rhombohedral HgZn2S2Se (#160), neutral point defect Zn_Hg, supercell of 24 atoms; vdW-DF-C09; computed maximum gap around the Fermi energy 0.377 eV; computed electronic gap between occupied and empty levels 0.377 eV
tetragonal Ti4RhPd intermetallic (#123), (101) face, 11.6 Å thick; PET-MAD-S 1.6 (machine-learned potential); surface energy 2.35 J/m2
tetragonal TiAgAl2 intermetallic (#99); PET-OMat-S (machine-learned potential); enthalpy of formation -0.12 eV/atom
orthorhombic Mg2Zn2CdO5 (magnesium zinc cadmium oxide) (#44); SevenNet-0 (machine-learned potential); Voigt–Reuss–Hill shear modulus 36.96 GPa; VRH-averaged elastic modulus E 100.1 GPa; highest zone-center phonon frequency of the computed cell 545.1 cm^-1; mixing energy relative to Mg2Zn3O5 and Mg2Cd3O5 in the Imm2 structure 4.262 meV per atom; νH 0.354; aggregate compressional wave velocity VP 5.918 km s⁻¹
monoclinic Ba2NiB2O6 (#12); HSE06; magnetic moment 0.18 Bohr magnetons per atom
stannite-type copper cadmium tin selenide, point defect Al_Sn, 1 out of 4; HSE06; computed electronic gap between occupied and empty levels 0.000 eV
Ca3Ni2Ga3 (C2/m), (010) surface, 10.2 Å film; r2SCAN+rVV10; work function Φ 3.63 eV
Y4Au5In (P4/mmm); r²SCAN; lattice constant a 3.581 Å; lattice constant c 17.58 Å
tetragonal RhGa4 intermetallic (#114), (001) face, 9.7 Å thick; HSE06 (remark: doubtful: it includes the strain energy of another functional's geometry); surface energy 1.12 J/m2
Sr8BiSb3O2 (Amm2); HSE06 (remark: doubtful: it includes the strain energy of another functional's geometry); mixing energy relative to Sr4Bi2O and Sr4Sb2O in the I4/mmm structure -1.448 meV per atom
monoclinic CdZn6O7 (cadmium zinc oxide) (#5), neutral point defect H_i, 28-atom host supercell, chemical potentials taken from the elemental phases; HSE06 (remark: doubtful: it includes the strain energy of another functional's geometry); formation enthalpy 1.09 eV
orthorhombic Si4CGe3 (#25), point defect P_Si (site 8 of 8), P doping level: 6.25%; GFN1-xTB (tight binding); D(E) averaged from about 0.4 eV below to about 0.4 eV above EF 0.236 states/eV per atom
tetragonal Ta2Mo intermetallic (#139); r2SCAN+SOC; D(E) averaged from about 0.4 eV below to about 0.4 eV above EF 0.912 states/eV per atom
tetragonal AgCuHgSiS4 (#82), (100) face, 13.8 Å thick; r²SCAN; work function Φ 5.74 eV
tetragonal Ti2Co intermetallic (#139); LDA (remark: doubtful: it includes the strain energy of another functional's geometry); enthalpy of formation -0.32 eV/atom
trigonal Ga7AlSe8 (gallium aluminum selenide) (#156), neutral point defect v_Ga (site 7 of 7), supercell of 48 atoms; r2SCAN+D3(BJ); average displacement of first-nearest-neighbor atoms away from the defect site -0.600 Å; maximum atomic displacement in the host lattice 1.194 Å